Simulation summary

r2SCAN meta-GGA run on Ba3Rh3Sn in Cmcm finished: E_form = -0.41 eV atom⁻¹
r2SCAN meta-GGA run on monoclinic Ag2AuZn2 in C2/m finished: C_abs/V of a small sphere in water (400–700 nm) = 22 μm²/μm³, C_abs/V of a small sphere in water (700–1350 nm) = 1.6 μm²/μm³
r2SCAN meta-GGA run on BaMgAg4In2 in R-3m finished: ε″ (interband, 3 eV) = 9.5, ε″ (interband, 5 eV) = 3.2
r2SCAN+rVV10 shifted to the HSE06 gap run on rhombohedral GaSi2HS in R3m finished: calculated optical absorption onset relative to Eg = 0.75 eV, direct-transition absorption onset at α = 10 × 10⁴ cm⁻¹ = 3.82 eV, absorption coefficient at 589 nm from direct transitions = 0.084 per μm, theoretical maximum power conversion efficiency of a 0.5 μm thick solar cell from direct absorption = 8.5 %
HSE06 hybrid DFT run on Ba3NbV2O9 in Cm finished: calculated Eg = 2.24 eV
r2SCAN+rVV10 run on Cs2Pm2PuS6 in C2/m finished: total moment (4f moments not included) = 0.00 μB per formula unit
r2SCAN meta-GGA run on Rh2AgB in R3m finished: principal component of the electric field gradient at the silver site = -1.83 ×10²¹ V/m², asymmetry parameter of the electric field gradient at Ag = 0.00, principal component of the electric field gradient at the boron site = -0.27 ×10²¹ V/m², asymmetry parameter of the electric field gradient at B = 0.00, magnitude of e²qQ/h at the B site = 0.266 MHz, highest B NQR frequency = 0.133 MHz
r2SCAN+rVV10 run on HgAsP in R3m finished: effective mass of electrons = 0.21 mₑ